Formula	Case	Functional	Remark	Result
RuH(PF₃)* → RuH* + PF₃* on Ru(0001)	-	RPBE//rev-vdW-DF2	this method puts whole depositions too far uphill; a bond is so stretched that an adsorbate may be little more than its pieces; a ligand is bound by another atom than usual	reaction energy at infinite separation of the adsorbed species -0.07 eV
pristine Mo(110)	reaction Hf(NEtMe)4 → C12H31HfN4* + H* (by C-H scission; Hf(NEtMe)4 = tetrakis(ethylmethylamido)hafnium), 1.12 nm² supercell	RPBE//r2SCAN+rVV10	not checked against measurements	reaction energy from the separated reactants to the adsorbed products 0.08 eV
amorphous SiO₂ with 4.1 OH/nm²	reaction O-[C5H13O2Si]* + MoCl5 → O-MoCl4* + [C5H13O2Si]Cl at a full inhibitor layer of trimethoxy(propyl)silane (bound by Si(nPr)(OMe)3 + H* → SiC5H13O2* + CH4O; 2.8 per nm²), 1.45 nm² supercell	rev-vdW-DF2//r2SCAN+rVV10	not checked against measurements; one patch of a glass that a learned potential made; the separated products may be too high; the slab has a lower form	ΔE_rxn (separated reactants → separated products) -0.16 eV